{"formula": "Si(111), with one F on each top Si atom", "case": "etch step (*Si)3SiF + HCl(g) → (*Si)2SiClF + *SiH (HCl breaking the Si-Si back bond), 1.15 nm² cell", "xc": "r2SCAN+rVV10", "μ_⊥(TS) − μ_⊥(initial surface) per cell, positive toward the vacuum [e Å]": 0.18, "transition-state Hirshfeld charge of the reacting chlorine atom [e]": 0.08, "transition-state Hirshfeld charge of the reacting hydrogen atom [e]": 0.02, "dipole change Δμ per cell along the outward surface normal (adsorbed-product state minus starting surface) [e Å]": 0.05}
{"formula": "a-SiO2 with a surface fluorine concentration of 4.1 at./nm²", "case": "etch step (*O)2SiF2 + HCl(g) → (*O)SiClF2 + *OH (HCl breaking the Si-O back bond), cleavage of the 1.61 Å bond of the Si initially coordinated by F at 1.56 and 1.58 Å and O at 1.60 and 1.61 Å, cell area 1.45 nm²", "xc": "r2SCAN+rVV10", "remark": "one patch of a glass that a learned potential made; one site of one small amorphous model; the surface is metastable, as it has a lower form", "μ_⊥(TS) − μ_⊥(initial surface) per cell, positive toward the vacuum [e Å]": 0.05, "dipole change Δμ per cell along the outward surface normal (adsorbed-product state minus starting surface) [e Å]": 0.10}